DFT results

## Al1 In1 N2 (P3m1, trigonal), neutral indium self-interstitial, under +1.6% of biaxial strain in the (0001) plane (on the ordered crystal's own axes), 36-atom cell
PBEsol results
maximum change in position of a host atom: 0.727 angstrom